Calculated properties

Calculations on ordered HfTa1.5Nb1.5C4 [C2/m] with r²SCAN+rVV10 yield a density of states within about 0.4 eV of the Fermi energy of 0.301 states/eV per atom.
With HSE06, we obtain for substitutional gold on the copper site (Au_Cu) in Al5 Cu1 Ir4 [P4/mmm] (on 1 of 4 sublattice sites) a density of states within about 0.4 eV of the Fermi energy of 0.168 states/eV per atom.